AuSn (Cmcm) / r2SCAN meta-GGA / states at Fermi level with spin-orbit coupling 0.45 per eV per atom
HfNbRu2 (Fm-3m) / r2SCAN meta-GGA / mean Bader charge (Hf) 1.57 e / mean Bader charge (Nb) 1.11 e / mean Bader charge (Ru) -1.34 e
Tl2Zn3TcF12 (R-3m) / r2SCAN+SOC / spin magnetisation 0.12 T
BaZnIrO5 (C2/c) / r2SCAN meta-GGA / theoretical band gap 0.50 eV
NbMnAs2 (Pnma) / r2SCAN meta-GGA / states at the Fermi level per eV per atom of its element (Nb 4d) 0.39 / states at the Fermi level per eV per atom of its element (Mn 3d) 0.38 / states at the Fermi level per eV per atom of its element (As 4s) 0.012 / states at the Fermi level per eV per atom of its element (As 4p) 0.087
Dy2Mn3Cu9P7 (P-6) / r2SCAN meta-GGA / resistivity times mean free path along worst axis 406 ×10⁻¹⁶ Ω m²
Cs2Li2CoO4 (P-1) / r2SCAN+U / electron density of states mass 21 m_e / effective density of conduction states at 300 K 2.5e+21 per cm³ / distance to the next conduction band of its spin 0.04 eV / hole mass 13 m_e / hole density of states mass 12 m_e / effective density of valence states at 300 K 1.1e+21 per cm³
Au3Zn5 (Cmmm) / r2SCAN meta-GGA / resistivity times mean free path along worst axis 10.2 ×10⁻¹⁶ Ω m²
Sc2VGaN (P4/mmm) / r2SCAN meta-GGA / volume 15.4 Å³/atom
Sr2PdZn2 (C2/m) / r2SCAN meta-GGA / states at the Fermi level 0.59 per eV per atom
La3BiTe2 (Immm) / r2SCAN+rVV10 / interband ε2 (0.5 eV) 3.9 / interband ε2 (0.75 eV) 1.3 / interband ε2 (1 eV) 0.91 / interband ε2 (1.25 eV) 1.4 / interband ε2 (1.5 eV) 1.9 / interband ε2 (2 eV) 5.4
La2NiTiS5 (Cmc21) / r2SCAN meta-GGA / elastic constant (C11) 157 GPa / elastic constant (C12) 50.3 GPa / elastic constant (C13) 56.5 GPa / elastic constant (C22) 118 GPa / elastic constant (C23) 58.6 GPa / elastic constant (C33) 136 GPa
Nd3AgSiSe7 (P63) / r2SCAN+rVV10 / bulk over shear modulus 1.96 / longitudinal sound speed 4.12 km/s / transverse sound speed 2.27 km/s / mean sound speed 2.53 km/s / Debye temperature 259 K / minimum lattice thermal conductivity 0.57 W/(m K)
Na3MnBr6 (C2/c) / r2SCAN+U+rVV10 / mean spins with what they induce (Mn) 4 μB
SrAcB12 (Fm-3m) / r2SCAN meta-GGA / colour CIELAB (L*) 50 / colour CIELAB (a*) -8 / colour CIELAB (b*) -14 / colour CIELAB (C*) 16
C4H4ClN3 (P21/c) / r2SCAN+rVV10 / nearest neighbours (H–N) 1.02 Å / nearest neighbours (C–H) 1.08 Å / nearest neighbours (C–N) 1.31 Å / nearest neighbours (C–Cl) 1.76 Å